Calculated properties

## ferroelectric orthorhombic HfO2, v(O)–F(O), charge 0, spin 1/2, on the O site with 3 Hf at a mean 2.10 Å and the O site with 4 Hf at a mean 2.18 Å, about C1 symmetry, nucleus: O with 3 Hf at 2.03 to 2.12 Å, 4.37 Å from the atom with the most spin
DFT-HSE06 results
remark: the electron may be partly the host's own
p-projected spin magnetization within the atom's PAW sphere: 0.007 electrons

## wurtzite AlN (space group P63mc), Mo on Al's site, charge +2, spin 1/2, about Cs symmetry, nucleus: N with 1 Mo at 1.88 Å and 3 Al at 1.95 to 2.01 Å, 1.88 Å from the atom with the most spin
DFT-HSE06 results
p-projected spin magnetization within the atom's PAW sphere: -0.003 electrons

## GaN, Li(Ga)–In(Ga), charge -1, spin 1/2, about Cs symmetry, nucleus: N with 2 Ga at 1.88 Å, 1 Li at 1.95 Å and 1 In at 2.08 Å, 3.24 Å from the atom with the most spin
DFT-HSE06 results
p-projected spin magnetization within the atom's PAW sphere: 0.032 electrons

## alpha-Al2O3, Hf(Al)–Ga(Al), charge 0, spin 1/2, about C3 symmetry, nucleus: O with 2 Al at 1.80 Å and 1 Hf at 2.04 Å, 2.42 Å from the atom with the most spin, mean of 3 alike
DFT-HSE06 results
remark: this charge is never the stable one
p-projected spin magnetization within the atom's PAW sphere: 0.067 electrons